iron silicide (Fe5Si) (C2/m) (ferromagnetic) was studied in r2SCAN, where its DOS near EF (about ±0.2 eV) equals 0.530 states/eV per atom, its spin polarization near the Fermi level equals -30.78 % and its largest single-site spin moment (m_max) equals 2.699 μB.
Within LDA (VWN), CrPt12Zn3 intermetallic (P4/mmm) ((001) biaxial strain, ε = -1.5%) is found to have a magnetic moment of 0.12 Bohr magnetons per atom.